[derived from DFT (r2SCAN)] Cs2Ca3I8 in C2/m: r²SCAN bandgap before the G₀W₀ correction = 4.48 eV
[r2SCAN] BaAuP in P63/mmc: calculated density = 7.84 g/cm³, energy relative to the most stable decomposition products = -71 meV/atom, crystal binding energy relative to isolated atoms = 3.98 eV/atom, electronic DOS g(EF) = 0.07 per eV per atom